Simulation summary

formula & symmetry & case & theory & remark & result \\
\hline
SiO$_{2}$ (amorphous, dried, strained and exposed Si, free OH: 1.4/nm²) & - & surface Si atom (bonded to 4 O, and to N of the adsorbate; 1.4 Å below the adsorbate-free surface's top heavy atom) beside intact adsorbed SiH2(NHtBu)2, at a coverage of 0.69/nm² & PBEsol ΔSCF on r2SCAN+rVV10 geometries & its lab check passed, but had no case like this; one small patch, and a learned potential made the glass; the surface is metastable, as it has a lower form & Si 2p3/2 BE (vs. E$_{vac}$ of the adsorbate-free surface, one-point calibration to experiment) 108.93 eV; Si 2p3/2 BE shift from the substrate signal 0.35 eV \\
gas-phase ligand exchange YCp3 + AlH3 → YHCp2 + AlH2Cp & - & - & ωB97X-D3(BJ) & - & r_Y–H (new bond in product 1) 2.01 Å; Y–H Mayer bond order in the first product (new bond) 0.95; Hirshfeld charge of Y in the first product 0.54 e; r(Al–C) for the bond formed in the second product 2.23 Å; MBO(Al–C) for the new bond in the second product 1.88; Hirshfeld charge of the aluminum atom in the second product 0.40 e \\
a-La$_{2}$O$_{3}$ & - & reaction La-O + HCl → La-Cl + H-O of one molecule with one La-O bond, one bond picked for a low TS: La–O = 2.33 Å, attacked La CN 5 (O), leaving O CN 3 (La), angles to bond 104° and 141°, before the molecule approaches & r2SCAN+rVV10 & a learned potential made the glass & net charge on the attacked La by Bader partitioning 2.06 e; leaving O Bader charge -1.37 e \\
fluorinated ($\bar{1}$11) surface of monoclinic ZrO$_{2}$ with 18.0 F atoms per nm² & - & ligand transfer F* + HCOOH → HCOO* + HF, which hands HCOO to a top Zr atom (originally bonded to 5 F and 3 O), surface area of 1.33 nm² per cell & ωB97M-V//r2SCAN+rVV10 & not checked against measurements; the starting site has a lower form; the surface is metastable, as it has a lower form & adsorption energy before reaction (negative if bound) -1.24 eV; final-state energy before desorption, relative to the separated reactants -0.38 eV; net reaction energy including product desorption, relative to the separated reactants, for the lowest-energy surface form found -0.49 eV \\
B1 magnesia & - & substitutional Hg impurity at the Mg site, charge +1, spin 1/2, about D4h symmetry, nucleus: Mg with 6 O at 2.06 to 2.14 Å, 3.03 Å from the atom with the most spin, mean of 4 alike & r2SCAN on HSE06 geometries & the isotropic part lacks core polarization & isotropic part of the ²⁵Mg hyperfine tensor 0.98 MHz; b(²⁵Mg) = (A∥ − a)/2 0.06 MHz \\
bimolecular gas-phase exchange Ti(CH$_{3}$)Br$_{3}$ + Al(CH$_{3}$)$_{3}$ → Ti(CH$_{3}$)$_{2}$Br$_{2}$ + Al(CH$_{3}$)$_{2}$Br & - & - & CCSD(T)//ωB97X-D3(BJ) & not checked against measurements & Δ$_{r}$H(298 K) 8.5 kJ/mol \\
amorphous In-Ga-Zn oxide (In:Ga:Zn = 2:1:2) & - & O atom (bonded to 1 In and 2 Ga at 1.83 to 2.15 Å), defect-free, quenched sample 7 & r2SCAN with semicore states & such values missed their lab check; a learned potential made the glass & oxygen-17 quadrupolar coupling C_Q 4.87 MHz \\
three-coordinated Si bonded to one Ge, one O and one Si near the interface of HfO$_{2}$/SiO$_{2}$ on Si$_{0.5}$Ge$_{0.5}$(001) biaxially strained to Si & - & 0.4 Å into the Si0.5Ge0.5 from interface 4, the lower (001) face of Si0.5Ge0.5 against SiO2, total charge 0, reaction: Si-H + HF → Si-F + H2 & RPBE & one path at one site in one model; not checked against measurements & forward activation energy 1.46 eV; back-reaction barrier, E$_{b}$,rev 2.36 eV; energy of reaction (final minus initial state) -0.90 eV \\
zinc(II) oxide & P6$_{3}$mc, no. 186 & wurtzite-type, uniaxial tension along [2$\bar{1}$$\bar{1}$0] superimposed on a constant 4 GPa hydrostatic pressure, other stresses relaxed, stress and strain excluding the hydrostatic preload & RPBE & not checked against measurements & ideal tensile strength σ$_{ideal}$ at the first Cauchy stress maximum 14.9 GPa; critical engineering strain ε$_{c}$ at peak tensile stress 18.8 % \\
bare (1$\bar{1}$02) surface of α-Al$_{2}$O$_{3}$ & - & ordered monolayer of the sulfonic acid C6H6O3S (R-SO3H → RSO3* + H*, R = phenyl, H* on a surface anion), 2-molecule cell, 2.74 molecules/nm² & BEEF-vdW on rev-vdW-DF2 geometries & not checked against measurements & energy change per molecule on reaction of the gas with the uncoated surface (negative if energy is released) -3.19 eV \\
a Si dangling bond (backed by three N) with added SH near the interface of Si3N4 on the polar faces of GaN & - & 5.1 Å into the amorphous Si3N4 from interface 2, the N face, (000-1), of GaN against Si3N4 & HSE06 & one site in one model; the site was built around H, so may be tight; a lower structure may be missing; the passivant also bonds to other atoms; its rebonding leaves an atom further out short of a bond; its depth differs with its charge; not checked against measurements & passivation reaction energy (negative if exothermic) exchanging atoms with orthorhombic S8 and H2 molecules (Fermi level at mid-gap of GaN) -1.41 eV; ΔE$_{pass}$ for H$_{2}$S → 1/2 H$_{2}$ passivation (exothermic < 0), E$_{F}$ at midgap of GaN -0.98 eV \\
aqueous cleavage of the Si-O bond of Si(OH)3-OB(OH)3⁻ (a cluster model of borosilicate glass) by F⁻ with NH4⁺ & - & with 3 extra water molecules treated explicitly, 1 mol L⁻¹ preassembled etchant, via an associative pathway & r2SCAN-D4/SMD//B3LYP-D4 & this method missed its lab check; the change with temperature is unreliable & log₁₀(k$_{TST}$/s⁻¹) per bond (80 °C, [preassociated etchant] = 1 M) 5.3 \\